First-principles data

Calculations on a self-supporting film (orientation (100), thickness 0.61 nm) of Al3Sc (scandium trialuminide) (space group Pm-3m) (3 atomic layers, both faces Al-terminated, with 6 N atoms/nm² adsorbed in an ordered layer on the top face) with RPBE on rescaled r2SCAN geometries (remark: not checked against measurements) yield an adsorption energy per N atom (against ½ N2, negative if bound, without zero-point energy) of -0.62 eV.